Simulation summary

orthorhombic MgB12C2 was studied in r2SCAN, where its compression modulus equals 234 GPa.
cubic Hf3TiC4 in Pm-3m was studied in r2SCAN, where its compression modulus equals 245 GPa.
orthorhombic dihafnium nitride in Pnnm was studied in r2SCAN, where its compression modulus equals 200 GPa.
Cu4HfTe4 in I-42m was studied in r2SCAN+rVV10, where its compression modulus equals 60 GPa.
Within r2SCAN+rVV10, HfOS in P213 is found to have a compression modulus of 156 GPa.
tetragonal Fe4Co5Ge2 in P-4m2 was studied in r2SCAN, where its compression modulus equals 191 GPa.
orthorhombic Cs2Rh2PtGe3 in Cmcm was studied in PBEsol, where its compression modulus equals 34 GPa.
Within r2SCAN, orthorhombic Pr3Cu4Sn4 in Immm is found to have a compression modulus of 82 GPa.